compound & space group & system & theory & remark & result & experiment \\
\hline
wurtzite AlP & P63mc & +1% biaxial strain in the (0001) plane & HSE06 hybrid DFT & - & calculated lowest direct bandgap 3.127 eV & unstrained AlP (zincblende, F-43m): smallest direct gap = 3.62 eV (298 K) \\
Cu$_3$AsTe$_4$ & I$\bar{4}$2m, no. 121 & +2% strain applied along the [100] axis & HISS & - & near-Fermi-level density of states (DOS, window half-width ≈ 0.2 eV) 0.088 states/eV per atom & - \\
Ga$_2$Al$_3$P$_2$Sb$_3$ & R3m, no. 160 & at 1.5 GPa & r2SCAN-L & - & calculated VBM–CBM gap 0.67 eV & - \\
intermetallic Au$_3$Ga & Pm$\bar{3}$m, no. 221 & - & r2SCAN meta-GGA & - & near-Fermi-level density of states (DOS, window half-width ≈ 0.4 eV) 0.355 states/eV per atom; maximum phonon frequency at Γ (simulation cell) 158.5 cm^-1 & - \\
intermetallic ZrNi$_6$Al & P4/mmm, no. 123 & (110) biaxial strain, ε = -1.5% & HSE06 hybrid DFT & - & near-Fermi-level density of states (DOS, window half-width ≈ 0.2 eV) 0.431 states/eV per atom; E$_{strain}$ 5.642 meV atom⁻¹; average in-plane stress (tensile positive) -5.157 GPa & - \\
K$_3$TeO$_3$F$_3$ & R3, no. 146 & - & MS0 & - & E$_f$ -2.09 eV per atom & - \\
cobalt nickel germanide Co$_2$NiGe$_2$ & R3m, no. 160 & at 4 GPa & DFT (PBEsol) & - & near-Fermi-level density of states (DOS, window half-width ≈ 0.2 eV) 0.490 states/eV per atom & - \\
K4SeSO6 & P3m1, no. 156 & - & r2SCAN meta-GGA & - & static k value 8.2 & - \\
MgZnCdO3 & P1 & - & DFT (PBEsol) & - & lowest ω$_{opt}$(Γ) (< 0 if imaginary) 68.92 cm^-1 & - \\
Cs2AlCl5 & I4mm, no. 107 & - & PET-OMAD-S (machine-learned potential) & without LO-TO splitting & highest phonon wavenumber at q = 0 (without LO–TO splitting) 438 cm^-1 & - \\
hafnium aluminum nitride Hf$_2$AlN$_3$ & Immm, no. 71 & - & DFT (PBEsol) & - & near-Fermi-level density of states (DOS, window half-width ≈ 0.2 eV) 0.226 states/eV per atom & - \\
strontium hafnium fluoride SrHfF$_6$ & Fm$\bar{3}$m, no. 225 & - & AM05 & doubtful & orientationally averaged effective hole mass (harmonic average) 6.133 mₑ & - \\
tungsten vanadium molybdenum carbide W$_2$VMoC$_4$ & R3m, no. 160 & - & WC & - & near-Fermi-level density of states (DOS, window half-width ≈ 0.2 eV) 0.561 states/eV per atom & - \\
HfZrP$_2$S$_2$ & Imm2, no. 44 & - & PET-MAD-S 1.6 (machine-learned potential) & without LO-TO splitting & highest phonon wavenumber at q = 0 (without LO–TO splitting) 383 cm^-1 & - \\
hafnium tin niobium oxide Hf$_2$SnNbO$_8$ & Cmm2, no. 35 & - & PET-OMat-S (machine-learned potential) & - & K$_0$ 185 GPa & - \\
Cs$_2$TeO$_3$ & P321, no. 150 & - & DFT (PBEsol) & - & cell volume per atom 25.9 Å3/atom & - \\